{"formula": "bilayer of GaSe-type Ga2SSe (S-Ga-Ga-Se from the bottom) on ZrS2 midway between AbC AbbA and AbC BccB stacking", "case": "sites lettered from the bottom, anions in capitals, strained to a common lattice", "xc": "HSE06-D3(BJ) on r2SCAN+rVV10 geometries", "remark": "not checked against measurements", "electrostatic potential step (vacuum above minus below) [mV]": 233.6}